{"formula": "(101)-oriented α-cristobalite SiO2 with 4.9 single surface silanol groups per square nanometer", "case": "etch step (*O)3SiF + H2O(g) → (*O)2SiF(OH) + *OH (H2O breaking the Si-O back bond; biaxially strained by -2%), cell area 1.57 nm²", "xc": "HSE06-D3(BJ)//r2SCAN+rVV10 with a ωB97M-V cluster correction", "remark": "r2SCAN+rVV10 missed its lab check on barriers; a higher saddle may lie on the way", "intrinsic activation barrier (referenced to the adsorbed reactants) [eV]": 1.88, "barrier height relative to the separated reactants [eV]": 1.23, "backward activation energy E_a,b [eV]": 1.20}
{"formula": "H-Ge(111) surface with each top Ge atom singly terminated", "case": "etch step (*Ge)GeHCl2 → *GeH + GeCl2(g) (GeCl2 leaving), cell area 1.25 nm²", "xc": "HSE06-D3(BJ)//r2SCAN+rVV10 with a ωB97M-V cluster correction", "remark": "r2SCAN+rVV10 missed its lab check on barriers", "activation energy E_a [eV]": 1.79}